LiBiTi₂O₆ (#146), under biaxial strain of +1% in the (0001) plane; GGA-PBEsol; hole mass (harmonic mean over directions): 2.020 m_e; energy relative to the unstrained cell: 1.902 meV/atom; mean in-plane stress, positive in tension: 2.685 GPa